Computed values

When Cu2 Se3 [Fdd2] is calculated with r2SCAN, the mass density is 5.71 g/cm^3, the decomposition energy (negative if stable) is 99 meV per atom, the E_coh is 3.14 eV per atom and the density of states at the Fermi level is 0.35 per eV per atom.
When BiCu(CO3)2 [P21] is calculated with r2SCAN, the mass density is 5.09 g/cm^3, the decomposition energy (negative if stable) is 44 meV per atom and the E_coh is 5.09 eV per atom.
When Cu1 Mg4 O5 [C2/m] is calculated with r²SCAN+U, the mass density is 4.28 g/cm^3.
When SrZnNiO3 [Pmmn] is calculated with r²SCAN+U, the mass density is 5.94 g/cm^3 and the decomposition energy (negative if stable) is 60 meV per atom.
We ran r2SCAN on Li2 N5 Ti2 V1 [Cm] and found that its mass density is 4.17 g/cm^3 and its decomposition energy (negative if stable) is 41 meV per atom.
When Ca1 Fe2 O11 Re2 Sr3 [P4/mmm] is calculated with r²SCAN+U, the mass density is 6.81 g/cm^3, the decomposition energy (negative if stable) is 71 meV per atom and the density of states at the Fermi level is 0.45 per eV per atom.
When Co4 Fe5 Ge1 [R-3m] is calculated with r2SCAN, the mass density is 8.52 g/cm^3, the decomposition energy (negative if stable) is 8 meV per atom, the E_coh is 4.79 eV per atom and the density of states at the Fermi level is 0.24 per eV per atom.
When Cr2Ti3SiO10 [C2] is calculated with r²SCAN+U, the mass density is 3.82 g/cm^3 and the decomposition energy (negative if stable) is 70 meV per atom.